Calculated properties

formula & symmetry & method & result \\
\hline
O6 Pu1 Ra2 Sc1 & #225 & r2SCAN & magnitude of the Pu spin magnetic moment with spin-orbit coupling 2.54 μ_B \\
Br8 Cs1 Ge2 Np1 & #148 & r2SCAN+rVV10 & magnitude of the Np spin magnetic moment with spin-orbit coupling 3.61 μ_B; total spin moment (SOC included) 3.88 μB per formula unit \\
Br7 Cs4 Np1 & #12 & r2SCAN+rVV10 & magnitude of the Np spin magnetic moment with spin-orbit coupling 3.61 μ_B; total spin moment (SOC included) 3.88 μB per formula unit \\
Ni2PuO6 & Pnnm & r2SCAN+U & magnitude of the Ni spin magnetic moment with spin-orbit coupling 1.42 μ_B; magnitude of the Pu spin magnetic moment with spin-orbit coupling 1.33 μ_B; magnitude of the O spin magnetic moment with spin-orbit coupling 0.11 μ_B; total spin moment (SOC included) 3.96 μB per formula unit \\
CoTi3Te6 & R-3 & r2SCAN & magnitude of the Ti spin magnetic moment with spin-orbit coupling 0.39 μ_B; total spin moment (SOC included) 1.02 μB per formula unit \\
Cu1 La2 O6 Sn1 & #11 & r2SCAN & magnitude of the Cu spin magnetic moment with spin-orbit coupling 0.53 μ_B \\
Br2 I1 Zr1 & #40 & r2SCAN+rVV10 & magnitude of the Zr spin magnetic moment with spin-orbit coupling 0.18 μ_B \\
Eu1 Pt2 Si2 & #129 & r2SCAN & magnitude of the Eu spin magnetic moment with spin-orbit coupling 6.66 μ_B \\
Mn1 Ta2 Te6 & #12 & r2SCAN+rVV10 & magnitude of the Mn spin magnetic moment with spin-orbit coupling 3.53 μ_B \\
Ba2 Ge1 Ir3 O12 & #166 & r2SCAN & magnitude of the Ir spin magnetic moment with spin-orbit coupling 0.59 μ_B \\
Fr2TlPdF6 & Fm-3m & r2SCAN & magnitude of the Pd spin magnetic moment with spin-orbit coupling 0.61 μ_B \\
Am1 Cu1 Fr1 S3 & #63 & r2SCAN+rVV10 & magnitude of the Cu spin magnetic moment with spin-orbit coupling 0.21 μ_B; magnitude of the Am spin magnetic moment with spin-orbit coupling 5.32 μ_B; magnitude of the S spin magnetic moment with spin-orbit coupling 0.15 μ_B \\